When Ca2LaTaO6 [R-3, rhombohedral] is calculated with r²SCAN shifted to the HSE06 gap, the refractive index at 589 nm (across c) is 2.01 and the refractive index at 589 nm (along c) is 1.99.